Computed values

InAlTe₃ in C2/m by PBEsol+D3(BJ) (remark: doubtful: it includes the strain energy of another functional's geometry) -> formation energy from the elements -0.16 eV atom⁻¹
Ta₅W₂ in R-3m by PET-OMAD-S (machine-learned potential) -> formation energy from the elements -0.05 eV atom⁻¹